Sc5RuPt4 (P4/mmm) was studied in r²SCAN, where its modulus of elasticity in shear equals 50.6 GPa, its modulus of elasticity in tension equals 137 GPa, its Poisson coefficient equals 0.35, its mass per unit volume equals 10.6 g/cm3, its bulk modulus equals 152 GPa and its universal anisotropy index A^U equals 0.31.
Within r²SCAN, intermetallic YTiNi (P4/nmm) is found to have a modulus of elasticity in shear of 34.6 GPa, a modulus of elasticity in tension of 92.4 GPa, a Poisson coefficient of 0.34, a mass per unit volume of 5.59 g/cm3, a bulk modulus of 93.6 GPa and a universal anisotropy index A^U of 0.03.
Within r²SCAN, Sc₆As₂P₃S (C2/m) is found to have a modulus of elasticity in shear of 69.8 GPa, a modulus of elasticity in tension of 170 GPa, a Poisson coefficient of 0.22, a mass per unit volume of 3.93 g/cm3, a bulk modulus of 99.5 GPa and a universal anisotropy index A^U of 0.27.
K3OI (Pm-3m) was studied in r²SCAN+rVV10, where its modulus of elasticity in shear equals 15.9 GPa, its modulus of elasticity in tension equals 38.9 GPa, its Poisson coefficient equals 0.23, its mass per unit volume equals 2.99 g/cm3, its bulk modulus equals 23.6 GPa and its universal anisotropy index A^U equals 0.17.